- SnRuCa, (100)-cut slab, about 9 Å thick (on the ordered crystal's own axes), with Y for the outermost Ca: HSE06 computed band gap 0.00 eV
- MoNb$_{3}$Ta (100) surface (space group P$\bar{1}$), 10.3 Å film: optB88-vdW computed band gap 0.00 eV
- tetragonal AgCs$_{2}$F$_{4}$ (001) surface, 14.4 Å film: PBEsol computed band gap 0.00 eV; vs expt.: bulk AgCs2F4 (phase not stated): optical gap 2.2 eV (optical absorption)
- MoTa$_{5}$ (010) surface (space group Cmmm), 20.8 Å film: r2SCAN+rVV10+SOC computed band gap 0.00 eV
- HfSc$_{3}$C$_{2}$Sb$_{2}$ (11$\bar{2}$0) surface (space group P3m1), 5.1 Å film: PBEsol computed band gap 0.00 eV
- Cr$_{5}$Mo$_{4}$ (110) surface (space group I4/mmm), 18.9 Å film: MS1 computed band gap 0.00 eV
- Tl$_{2}$CaI$_{4}$ (100) surface (space group C2/m), 6.5 Å film: optB88-vdW computed band gap 2.68 eV
- SrHSBr (11$\bar{2}$0) surface (space group P6$_{3}$mc), 7.0 Å film: HSE06 computed band gap 4.26 eV